DFT results

Task: estimate the r²SCAN result for the recoil ejection of MoS from the surface of initially bare Mo(100), then modified (added S: 7.6 per nm²) (kick along the outward normal to the group MoS as a whole with ligands that it shared with its neighbours, which has 9 Mo-Mo, 3 Mo-S and 4 S-Mo bonds to the surface and whose Mo lies 1.25 Å below the highest atom, 0.79 nm² cell at 0 K).
Answer: mean length of its Mo-Mo bonds to the surface (before the kick) 2.98 Å, mean length of its Mo-S bonds to the surface (before the kick) 2.53 Å, mean length of its S-Mo bonds to the surface (before the kick) 2.66 Å, Mo-S bond length within the group (before the kick) 2.55 Å, total Bader charge of the group (before the kick) -0.14 e and Bader charge of the kicked Mo (before the kick) 0.62 e